In experiments on unstrained ZrTiO4 (orthorhombic, Pbcn), the density is 5.06 g/cm³. ZrTiO4 (C2, No. 5) (+1.5% biaxial strain in the (001) plane) was studied in r2SCAN, where its lattice constant a equals 5.621 Å, its lattice constant b equals 5.634 Å, its lattice constant c equals 5.666 Å, its density equals 4.287 g/cm³, its mean distance to the nearest neighbour equals 1.926 Å and its shortest distance from O to its first shell of neighbours equals 1.858 Å.

Within TM, Sc4PSe3 (Pm-3m) (-1% biaxial strain in the (111) plane) is found to have an energy relative to the unstrained cell of 1.721 meV/atom and a mean in-plane stress, positive in tension of -1.247 GPa.

Si2CGe (P-4m2) was studied in MS-PBEl, where its density of states within about 0.2 eV of the Fermi level equals 0.138 states/eV per atom.

Within r2SCAN, CuHg2GaTe2S2 (C2) is found to have a formation energy of -0.3 eV/atom.

Within PBEsol, MgSnBr6 (R-3, No. 148) (-1.5% biaxial strain in the (0001) plane) is found to have an energy relative to the unstrained cell of 1.541 meV/atom and a mean in-plane stress, positive in tension of -0.620 GPa.

MgGa2GeN4 (Pmm2, No. 25) was studied in PBEsol, where its mean electron effective mass equals 0.18 m_e.

Within PET-OMat-S (machine-learned potential), BaSr3Zn2 (P4mm) is found to have a volume of 39 Å³/atom.

TiPtGe (P63mc, No. 186) was studied in LDA, where its density of states within about 0.2 eV of the Fermi level equals 0.335 states/eV per atom.

Within PBEsol+D3(BJ), CaCuP (P63/mmc, No. 194) is found to have a volume of 17 Å³/atom.

SbAsSSe2 (C2/m) was studied in rVV10, where its shear modulus (Hill average) equals 23.55 GPa, its Young's modulus (Hill average) equals 59.10 GPa, its highest zone-centre vibration of the computed cell equals 227.5 cm⁻¹ and its Poisson's ratio (Hill average) equals 0.255.

Within PBEsol, In2LuAlS6 (R3, No. 146) (on the lattice of Y2LuAlS6) is found to have a static dielectric constant of 21.

Within LDA, LiCa4Ga3N6 (Im-3m, No. 229) is found to have a hole mass (harmonic mean over directions) of 0.703 m_e, a shear modulus (Hill average) of 37.86 GPa, a Young's modulus (Hill average) of 97.49 GPa, an elastic constant C11 of 142.8 GPa and an elastic constant C12 of 43.18 GPa.

LaCu2Ga3 (P6/mmm) (+1.6% biaxial strain in the (10-10) plane) was studied in HSE06, where its density of states within about 0.2 eV of the Fermi level equals 0.239 states/eV per atom, its energy relative to the unstrained cell equals 4.371 meV/atom and its mean in-plane stress, positive in tension equals 2.575 GPa.

Na2YAsO4 (P2/m, No. 10) was studied in PBEsol, where its mean electron effective mass equals 0.45 m_e.

Within RPA@r2SCAN, ZrAu2 (I4/mmm, No. 139) is found to have a formation energy of -0.6 eV/atom.

Within SCAN+rVV10, NbCu (Pmmn) is found to have a density of states within about 0.2 eV of the Fermi level of 0.528 states/eV per atom and a mean Fermi velocity of 4.075 10⁵ m/s.